r2SCAN+rVV10 run on amorphous SiO₂ with 4.1 OH per 100 Å² of surface, reaction O-H* + MoO2Cl2 → O-MoO2Cl* + HCl at a full inhibitor layer of acetic acid (bound by AcOH + OH* → C2H3O2* + H2O; 3.4 per nm²), 1.45 nm² cell (remark: one patch of a glass that a learned potential made; the slab has a lower form) finished: H–Cl distance between the reacting atoms in the transition state = 1.42 Å, Mo–O distance between the reacting atoms in the transition state = 2.12 Å, O–H distance between the reacting atoms in the transition state = 1.41 Å, Mo–Cl distance between the reacting atoms in the transition state = 2.78 Å